First-principles data

| Compound | Space group | Theory | net magnetization [μB/atom] |
|---|---|---|---|
| dimagnesium silicate (Mg$_{2}$SiO$_{4}$) | Fd-3m | DFT (r2SCAN) | 0.00 |
| WMnIr$_{2}$ | P4/mmm | DFT (r2SCAN) | 0.00 |